According to optPBE-vdW, Y4GePTe2 (P2/m) has an enthalpy of formation of -1.46 eV atom⁻¹. According to MACE-MPA-0 (machine-learned potential), LiYAuTl (#216) has a speed of sound (longitudinal, polycrystalline) of 3.320 km/s, a polycrystalline transverse sound velocity of 1.725 km/s and a θ_D^el of 208.9 K. According to MACE-MPA-0 (machine-learned potential), CsLiSe (#187) has a bulk modulus B of 19 GPa. According to r2SCAN meta-GGA, In₃AlP₂As₂ (#5) has a calculated smallest direct gap of 1.151 eV. At the DFT (PBEsol) level, HfTiAl₄ (#216) shows an enthalpy of formation of -0.38 eV atom⁻¹. At the rVV10 level, In2As2STe5 (R3m) (on the lattice of Bi2As2STe5) shows a lowest zone-center optical phonon frequency (negative if imaginary) of -38.38 cm^-1. At the DFT (PBEsol) level, InGaBP₃ (#44) shows a bulk modulus B of 95 GPa. At the MACE-MPA-0 (machine-learned potential) level, Rb3GaP2O8 (C2/m) (remark: without LO-TO splitting) shows a highest-frequency Γ mode without LO–TO splitting of 1045 cm^-1. According to DFT-LDA, HgPtCl₆ (#12) (remark: without LO-TO splitting) has a highest-frequency Γ mode without LO–TO splitting of 342 cm^-1. At the DFT (PBEsol) level, La₃AlO (#221) shows a DOS within ~0.2 eV of E_F of 0.604 states/eV per atom, an unscreened plasma energy averaged over polarisation directions of 4.092 eV and a ⟨ρλ⟩ (orientational average) of 16.55 10⁻¹⁶ Ω m². According to rVV10, Sb₄O₂S₂TeSe (#8) (+1% uniaxial strain along [010]) has a strain-induced change in total energy of 0.624 meV atom⁻¹ and a uniaxial normal stress (compression negative) of 0.805 GPa. At the PET-OMat-S (machine-learned potential) level, NaAgLiSb (P63mc) (+0.5% biaxial strain in the (0001) plane) shows a strain-induced change in total energy of 0.271 meV atom⁻¹ and a mean in-plane normal stress in the tension-positive convention of 0.381 GPa. At the HSE06+D3 level, CaOCl (#12) shows a calculated smallest direct gap of 5.424 eV. According to HSE06 hybrid DFT, BaSi2 (P4332) has a lowest zone-center optical phonon frequency (negative if imaginary) of 56.39 cm^-1. According to r2SCAN meta-GGA, Na₃LuBrCl₅ (#1) has a volumetric mass density of 3.121 g/cm3, an average nearest-neighbour interatomic distance of 2.657 Å, a cell parameter a of 7.015 Å, a b lattice parameter of 7.063 Å, a cell length c of 7.316 Å and an average distance from the Na site to the atoms in its nearest-neighbour shell of 2.905 Å. According to DFT (PBEsol), Pt₂CdCu (#123) has a DOS within ~0.2 eV of E_F of 0.411 states/eV per atom, an average v_F of 7.233 10⁵ m/s, a polycrystalline shear modulus in the Voigt-Reuss-Hill approximation of 61.21 GPa, an aggregate Young's modulus Y (VRH) of 166.2 GPa, an elastic tensor component C11 of 285.3 GPa and an elastic tensor component C12 of 125.9 GPa.